Simulation summary

Calculations on a free-standing (001) film of 4 cation layers cut from polar orthorhombic (Pca21) HfO2 (polar axis c, in-plane lattice relaxed, with areas as cut, bare, faces named by its polarization as cut) with r2SCAN+rVV10 (remark: not checked against measurements; the film left that phase as it relaxed, and what it became depends on the search; the k-mesh can miss a band edge) yield an IP of the P+ surface of 8.45 eV, an ionization energy of the negative polar surface of 8.45 eV, an EA of the positively polarized surface of 3.50 eV, an Eea (negatively polarised face) of 3.50 eV and a theoretical band gap Eg (counting any surface states) of 4.94 eV.

Calculations on an unsupported (001) nanosheet comprising 6 cationic layers of t-ZrO2 (P42/nmc) (indexed with a = 3.6 Å, b = 3.6 Å, c = 5.2 Å, 1 × (3 O → 2 N) per face per 26 Å² cell) with r2SCAN+rVV10 (remark: not checked against measurements; it may have no barrier to the lower form; only metastable; the k-mesh can miss a band edge) yield a two-surface average ionization energy (IE) of 5.00 eV, a mean electron affinity of the two faces of 2.80 eV and a theoretical band gap Eg (counting any surface states) of 2.19 eV.